Calculated properties

Formula & Case & Theory & Remark & Result \\
\hline
α-quartz O₂Si & Kᵢ defect, overall spin moment 0 μB when the defect charge is +1, 1 μB when it is 0 & DD-r²SCAN & one charge is never the lowest (negative U); one vibration describes it poorly; from an extrapolated curve; such values missed their lab check & Huang–Rhys S of the final charge state 0 after a vertical transition at the geometry of charge state +1 160 \\
amorphous ternary oxide containing indium and gallium in a mole ratio of 2 to 1 & O atom (neighbours Ga at 1.91 Å (which has 4 O), Ga at 1.95 Å (6 O), In at 2.15 Å (4 O); 2.25 Å from the defect) at an O vacancy holding one H (charge +1; as H on metal; the missing O was bonded to 2 In and 1 Ga; nearest metals Ga at 1.9 Å, In at 2.0 Å, In at 2.1 Å, Ga at 3.4 Å and In at 3.6 Å) & r2SCAN & such values missed their lab check; a learned potential made the glass & ¹⁷O quadrupole coupling constant (C_Q) 4.59 MHz; asymmetry η_Q of the quadrupole coupling tensor 0.27 \\
surface dissociation step SiH₃F* + * → SiH₂F* + H* on Si/Ti-terminated Ti₅Si₃(0001) & - & harmonic transition-state theory on optB88-vdW//rev-vdW-DF2 & the same calculation in rev-vdW-DF2 missed its lab check on barriers; the program warned about an electronic state; the saddle has no imaginary mode on a rigid slab; the barrier may be too low, as DFT didn't follow the whole path; it probably has a faster way to split; the saddle is mainly another motion than the bond's breaking & log10 of the rate constant of the forward reaction in s⁻¹ at 200 °C 7.8; log10 of the rate constant of the forward reaction in s⁻¹ at 300 °C 8.7; log10 of the rate constant of the forward reaction in s⁻¹ at 400 °C 9.3; base-10 logarithm of the per-site reverse rate constant in s⁻¹ at 300 °C and unit coverages 0.3 \\
Ir(cyclo[CCHCHCHCH]) on the Ir(111) surface & - & rev-vdW-DF2 & - & nearest-neighbor distance from adsorbate Ir to surface Ir 2.43 Å; shortest C-Ir distance (adsorbate C, surface Ir) 2.15 Å; intra-adsorbate Ir–C bond length 1.96 Å; maximum C-C bond length within the adsorbate 1.51 Å \\
polar orthorhombic (Pca21) Hf0.5Zr0.5O2 with Er on 12.5% of the cation sites and compensating vacancies on 3.12% of the O sites & stress-free, one quasi-random Hf14Zr14Er4O62 cell & HSE06 & - & orientationally averaged static dielectric constant, clamped cell 24.0; κ along the long axis a (static, fixed strain) 20.1; low-frequency dielectric constant along [010], clamped cell 23.8; static k value along the polar c axis at fixed strain 28.1 \\
the reaction SiH2OH* → SiHOH* + H* on Si-terminated hexagonal MoSi2(10-11) & - & harmonic transition-state theory on rev-vdW-DF2 & this method missed its lab check on barriers; the surface itself rearranges; no saddle was found on the path & log10 of the rate constant of the forward reaction in s⁻¹ at 200 °C 11.9; log10 of the rate constant of the forward reaction in s⁻¹ at 300 °C 12.4; log10 of the rate constant of the forward reaction in s⁻¹ at 400 °C 12.7 \\
gas-phase silylation Mo((CH3)3CN)2(N(CH3)2)2 + Si2H6 → Mo((CH3)3CN)2(N(CH3)2)(SiH3) + SiH3N(CH3)2 & - & transition-state theory with Eckart tunneling on PBE0-D3(BJ)//ωB97X-D3(BJ) & not checked against measurements & log10 of the high-pressure-limit rate constant (cm³ molecule⁻¹ s⁻¹) at 100 °C -26.6; log10 of the high-pressure-limit rate constant (cm³ molecule⁻¹ s⁻¹) at 200 °C -24.6; log10 of the high-pressure-limit rate constant (cm³ molecule⁻¹ s⁻¹) at 300 °C -23.3; log10 of the high-pressure-limit rate constant (cm³ molecule⁻¹ s⁻¹) at 400 °C -22.3 \\
a vacancy of W in free-standing monolayer WSi2N4 & - & dielectric-dependent range-separated hybrid r²SCAN & such values missed their lab check & (0/−) charge transition level above the VBM 1.54 eV; (0/−) charge transition level below the CBM 1.72 eV; absolute (0/-1) transition level (vacuum level = 0) -4.26 eV; (−/2−) charge transition level above the VBM 2.47 eV; (−/2−) charge transition level below the CBM 0.79 eV; absolute (-1/-2) transition level (vacuum level = 0) -3.32 eV \\